Calculations on BiCoO2S (space group P4mm) with MACE-MPA-0 (machine-learned potential) (remark: without LO-TO splitting) yield a highest zone-center phonon frequency of 353 cm⁻¹.

Calculations on LaYAl2O6 (space group P4/mmm) with MACE-MPA-0 (machine-learned potential) yield a volume of 10.7 Å³ per atom.